When Ge-Si bond breaking by HF<sub>2</sub>⁻(aq) in SiGe modeled as a Ge(OH)<sub>2</sub>F-SiH<sub>3</sub> cluster (3 additional explicit water molecules, 1 M etchant, associative mechanism) is calculated with r2SCAN-D4/SMD//B3LYP-D4 (remark: this method missed its lab check), the ΔG(INT3) vs. separated reactants (bond broken, new group on the center, 25 °C) is 123.0 kJ mol⁻¹, the ΔG<sub>TS4</sub> relative to the sum of the isolated reactants (transfer of 2 H, T = 25 °C) is 121.1 kJ mol⁻¹ and the ΔG of the product complex vs. separated reactants (25 °C) is -30.4 kJ mol⁻¹.

We ran ωB97X-D3(BJ) on the reactant complex of the gas-phase protolysis TiBr4 + N2H4 → Ti(NH2NH)Br3 + HBr (singlet) and found that its Ti–Br distance (bond broken in the reaction) is 2.46 Å, its MBO(Ti–Br) for the bond broken during the reaction is 0.97, its H–N distance (bond broken in the reaction) is 1.01 Å, its MBO(H–N) for the bond broken during the reaction is 0.93, its separation of the titanium and nitrogen atoms between which the reaction forms a bond is 2.17 Å and its Ti-N Mayer bond order (bond formed by the reaction) is 0.89.

When the initial uptake of Mo(CO)6 with no inhibitor on bare Mo(110) against ZrO<sub>2</sub>(-111) (monoclinic, hydroxylated, 4.5 bridging OH per nm²) (precursor partial pressure 10 Pa) is calculated with transition-state theory on optB88-vdW//r2SCAN+rVV10 (no better than guessing on published processes) (remark: r2SCAN+rVV10 missed its lab check on sticking probabilities; first steps on ideal surfaces, not a film's selectivity; the limits are for a further step that takes 1 s or no time; this approach missed its lab check on selectivity; uptake on Mo(110) may be too high), the lower estimate of log10 of the relative uptake rate, Mo(110) vs. ZrO<sub>2</sub>, at T = 150 °C is 7.2, the lower estimate of log10 of the relative uptake rate, Mo(110) vs. ZrO<sub>2</sub>, at T = 250 °C is 6.7, the lower estimate of log10 of the relative uptake rate, Mo(110) vs. ZrO<sub>2</sub>, at T = 350 °C is 6.3, the upper limit of the common logarithm of the uptake rate on Mo(110) divided by that on ZrO<sub>2</sub>, 150 °C is 9.0, the upper limit of the common logarithm of the uptake rate on Mo(110) divided by that on ZrO<sub>2</sub>, 250 °C is 8.1 and the upper limit of the common logarithm of the uptake rate on Mo(110) divided by that on ZrO<sub>2</sub>, 350 °C is 7.5.

When the reaction NbCp(CO)2* → NbCp(CO)* + CO* on Si-terminated NbSi2(10-12) is calculated with rev-vdW-DF2 (remark: the surface itself rearranges), the transition-state Nb–C bond length for the bond being broken is 2.37 Å, the TS imaginary mode frequency with a frozen slab (absolute value) is 147 cm-1, the net Bader charge on the adsorbate in the activated complex is -1.57 e and the change in forward activation energy on including zero-point energy is -0.02 eV.